free-standing wz-GaN(10-10) (bulk space group P6_3mc, thickness of 6 cation layers), dopants in the second cation layer: 1 Y for Ga in a bare 2×1 cell of 33 Å²; LDA on r2SCAN+rVV10 geometries (remark: the same calculation in r2SCAN+rVV10 missed its lab check); segregation energy from the film's middle (negative if favorable) -0.227 eV per Y